First-principles data

Task: estimate the DFT (PBEsol) result for AgInBi(1 0 0) (Imm2, orthorhombic) (6.4 Å slab).
Answer: γ_surf 0.4 J m⁻²

Task: estimate the DFT (PBE) result for a neutral Pt vacancy in FePt2Hg (P4/mmm) (32-atom cell).
Answer: mean outward NN displacement Δr around the defect -0.032 Å and displacement d_max of the most displaced host atom 0.134 Å